Calculated properties

tetragonal Ni$_{3}$P [I$\bar{4}$]
functional: DFT (r2SCAN)
crystal density: 8.08 g cm⁻³
energy relative to the most stable decomposition products: -16 meV/atom
E$_{coh}$: 4.77 eV/atom
D(E$_{F}$): 0.54 per eV per atom
experimental value: density 7.7 g/cm³ (Fe3P type, 298 K)

Sr3LuBi3 [R3c]
functional: r²SCAN+rVV10
crystal density: 7.37 g cm⁻³
energy relative to the most stable decomposition products: -24 meV/atom
E$_{coh}$: 3.66 eV/atom